amorphous Ta3N5, one H2O molecule, at one cell's lowest site, centred 2.33 Å from the nearest atom of the undisturbed glass, closest contact H to N 2.20 Å / rev-vdW-DF2 on r²SCAN+rVV10 geometries (remark: not checked against measurements; a learned potential made the glass; for the intact gas, which may also react with the glass) / solution energy (from the free gas, negative if bound) -0.49 eV
Nb interstitial in a-Ta$_{36}$Si$_{14}$N$_{50}$, starting positions at the largest voids, after relaxation, mean over sites / PBEsol on r²SCAN geometries (remark: not checked against measurements; a learned potential made the glass; the glass settled further at some sites) / solution energy (against bulk Nb) -0.62 eV
Mo interstitial in a-Si$_2$N$_2$O, total charge +1, E$_F$ halfway between the band edges, sample mean over cells with the metal at each cell's lowest-energy site / HSE06 on r²SCAN geometries (remark: not checked against measurements; a learned potential made the glass; the guest binds to a flaw of the glass in some cells; the glass settled further in some cells) / solution energy (against a free Mo atom) -2.39 eV
W interstitial in a-Ru$_{70}$Ta$_{30}$, starting positions at the largest voids, after relaxation, mean over sites / r²SCAN (remark: not checked against measurements; a learned potential made the glass) / solution energy (against bulk W) 0.33 eV
extra Mg atom in organosilicate glass (SiCOH) whose bridges are one-quarter CH$_2$, total charge +1, E$_F$ halfway between the band edges, sample mean over cells with the metal at each cell's lowest-energy site / DD-PBE0 on r²SCAN geometries (remark: not checked against measurements; the glass is a bond-switching model) / solution energy (against a free Mg atom) -0.61 eV
titanium monosilicide (space group Pnma), interstitial F, lowest-energy site, F coordinated by 4 Ti and 4 Si, relative to gas-phase F$_2$ / RPBE on rescaled r²SCAN geometries (remark: not checked against measurements) / solution energy (without zero-point energy) -0.07 eV / solution energy (with zero-point energy from r2SCAN) -0.03 eV
excess Bi atom dissolved in fluorosilicate glass (SiOF) at 7% F, q = 0, ensemble mean over amorphous models, lowest-energy site in each / DD-PBE0 on r²SCAN geometries (remark: not checked against measurements; the glass is a bond-switching model) / solution energy (against a free Bi atom) 0.46 eV
molybdenum hemicarbide (space group Pbcn), interstitial Co / r²SCAN (remark: not checked against measurements) / solution energy (against bulk Co) 3.54 eV
an extra Ru atom in amorphous Zr2Al2O7, charge -1, Fermi level at mid-gap, mean over cells' lowest sites / PBEsol on r²SCAN geometries (remark: not checked against measurements; a learned potential made the glass) / solution energy (against bulk Ru) 4.84 eV / solution energy (against a free Ru atom) -2.92 eV
moly disilicide (space group I4/mmm), Ti-on-Si substitution / RPBE on r²SCAN geometries (remark: not checked against measurements; may not be converged with the cell's size) / solution energy (against bulk Ti and bulk Si) 0.89 eV
hafnium(III) nitride (space group Fm$\bar{3}$m), Pt-on-N substitution, rich limits from the elemental reference phases or the onset of spontaneous vacancy formation, neglecting secondary compound phases / optB86b-vdW on r²SCAN geometries (remark: not checked against measurements) / solution energy (Hf-rich, Pt from bulk Pt) 2.78 eV / solution energy (N-rich, Pt from bulk Pt) 4.44 eV
Ru (space group P63/mmc), interstitial N, most stable site, N next to 6 Ru, N taken from N2 gas / PBEsol on rescaled r²SCAN geometries (remark: the same calculation in r2SCAN missed its lab check on heats of solution) / solution energy (without zero-point energy) 1.58 eV / solution energy (with zero-point energy from r2SCAN) 1.60 eV
extra Sb atom in organosilicate glass (SiCOH) whose bridges are one-quarter CH$_2$, total charge +3, E$_F$ halfway between the band edges, sample mean over cells with the metal at each cell's lowest-energy site / r²SCAN+rVV10 on r²SCAN geometries (remark: not checked against measurements; the glass is a bond-switching model) / solution energy (against bulk Sb) 9.18 eV / solution energy (against a free Sb atom) 6.39 eV
La interstitial in a-SiO$_2$, total charge +3, E$_F$ halfway between the band edges, sample mean over cells with the metal at each cell's lowest-energy site / r²SCAN+rVV10 on r²SCAN geometries (remark: not checked against measurements; a learned potential made the glass) / solution energy (against bulk La) -0.45 eV / solution energy (against a free La atom) -4.67 eV
sp²-bonded a-BN, one HCl molecule, lowest-energy solute site in one amorphous cell, centred 2.63 Å from the nearest atom of the solute-free host, minimum solute–host separation r(H–N) = 1.47 Å / r²SCAN+rVV10 (remark: not checked against measurements; the glass is a bond-switching model; for the intact gas, which may also react with the glass) / solution energy (from the free gas, negative if bound) -0.15 eV / zero-point correction to the solution energy 0.04 eV
W interstitial in a-Ru$_{72}$B$_{28}$, starting positions at the largest voids, after relaxation, mean over sites / PBEsol on r²SCAN geometries (remark: not checked against measurements; a learned potential made the glass) / solution energy (against bulk W) 0.76 eV / solution energy at the easiest hop's saddle (against bulk W) 2.73 eV
glassy Ta$_2$O$_5$, one N2 molecule, lowest-energy solute site in one amorphous cell, centred 3.24 Å from the nearest atom of the solute-free host, minimum solute–host separation r(N–O) = 2.96 Å / r²SCAN+rVV10 (remark: not checked against measurements; a learned potential made the glass) / solution energy (from the free gas, negative if bound) -0.37 eV / zero-point correction to the solution energy 0.03 eV
titanium carbosilicide (space group P6$_3$/mmc), Cu-on-Ti substitution, most stable of the symmetry-inequivalent sites / r²SCAN (remark: not checked against measurements) / solution energy (against bulk Cu and bulk Ti) 3.83 eV
an extra Sb atom in amorphous Si3N4, charge +2, Fermi level at mid-gap, mean over cells' lowest sites / r²SCAN (remark: not checked against measurements; a learned potential made the glass; the guest binds to a flaw of the glass in some cells) / solution energy (against bulk Sb) 4.29 eV / solution energy (against a free Sb atom) 1.75 eV
SiOCN glass (H atomic fraction 11%, model stoichiometry Si$_{40}$O$_{40}$N$_{18}$C$_{10}$H$_{14}$), one triplet O2 molecule, lowest-energy solute site in one amorphous cell, centred 2.77 Å from the nearest atom of the solute-free host, minimum solute–host separation r(O–H) = 2.52 Å / r²SCAN on r²SCAN+rVV10 geometries (remark: not checked against measurements; the glass is a bond-switching model; the search can miss sites where the gas takes an electron or reacts) / solution energy (from the free gas, negative if bound) -0.11 eV
TiSi2 (space group Fddd), interstitial Fe / RPBE on r²SCAN geometries (remark: not checked against measurements) / solution energy (against bulk Fe) 1.29 eV
tungsten silicide (space group I4/mmm), Mo-on-W substitution / optB86b-vdW on r²SCAN geometries (remark: not checked against measurements; may not be converged with the cell's size) / solution energy (against bulk Mo and bulk W) -0.47 eV
Mo2N (space group I41/amd), Ta on Mo's site, rich limits set by the pure elements or spontaneous vacancies, ignoring other compounds / r²SCAN (remark: not checked against measurements; the host's order may not be its lowest; the perfect host can distort, which makes this less sure) / solution energy (Mo-rich, Ta from bulk Ta) -1.53 eV / solution energy (N-rich, Ta from bulk Ta) -1.55 eV
titanium(III) nitride (space group Fm$\bar{3}$m), interstitial Cu / r²SCAN (remark: not checked against measurements) / solution energy (against bulk Cu) 7.73 eV
excess Pb atom dissolved in fluorosilicate glass (SiOF) at 7% F, q = 0, ensemble mean over amorphous models, lowest-energy site in each / r²SCAN (remark: not checked against measurements; the glass is a bond-switching model) / solution energy (against bulk Pb) 2.57 eV / solution energy (against a free Pb atom) -0.24 eV
amorphous Si$_{52}$N$_{56}$H$_{16}$ (a model of Si-rich SiN:H at 13 at.% H concentration), one H2O molecule, lowest-energy solute site in one amorphous cell, centred 2.32 Å from the nearest atom of the solute-free host, minimum solute–host separation r(H–N) = 1.83 Å / r²SCAN+rVV10 (remark: not checked against measurements; the glass is a bond-switching model; for the intact gas, which may also react with the glass) / solution energy (from the free gas, negative if bound) -0.62 eV / zero-point correction to the solution energy 0.12 eV
zirconium(III) nitride (space group Fm$\bar{3}$m), interstitial Mn / PBEsol on r²SCAN geometries (remark: not checked against measurements) / solution energy (against bulk Mn) 6.64 eV
hydrogenated amorphous carbon (a-C:H) with 36% H (modelled as C96H54), one H2O molecule, at one cell's lowest site, centred 2.15 Å from the nearest atom of the undisturbed glass, closest contact H to C 2.06 Å / rev-vdW-DF2 on r²SCAN+rVV10 geometries (remark: not checked against measurements; the glass is a bond-switching model; for the intact gas, which may also react with the glass) / solution energy (from the free gas, negative if bound) -0.36 eV
nickel monoaluminide (space group Pm$\bar{3}$m), Zn-on-Ni substitution, rich limits from the elemental reference phases or the onset of spontaneous vacancy formation, neglecting secondary compound phases / r²SCAN (remark: not checked against measurements) / solution energy (Ni-rich, Zn from bulk Zn) 1.41 eV / solution energy (Al-rich, Zn from bulk Zn) 0.35 eV
trimolybdenum silicide (space group Pm$\bar{3}$n), F bound to the Si vacancy, F neighboring 5 Mo, incl. Si vacancy formation, μ_F from HF with H$_2$ as product, μ_Si from pure Si / r²SCAN (remark: not checked against measurements) / solution energy (without zero-point energy) 5.34 eV / solution energy (with zero-point energy) 5.27 eV
Ta4N3 (space group I4/mmm), Al on Ta's site, an ordered alloy, the lowest of the inequivalent sites, rich limits set by the pure elements or spontaneous vacancies, ignoring other compounds / r²SCAN (remark: not checked against measurements) / solution energy (Ta-rich, Al from bulk Al) 0.42 eV / solution energy (N-rich, Al from bulk Al) 0.13 eV
iridium monosilicide (space group Pnma), interstitial C, most stable position, C coordination: 3 Ir + 2 Si, C precursor: CH$_4$, by-product: H$_2$ / RPBE on rescaled r²SCAN geometries (remark: not checked against measurements) / solution energy (without zero-point energy) 3.80 eV / solution energy (with zero-point energy from r2SCAN) 3.26 eV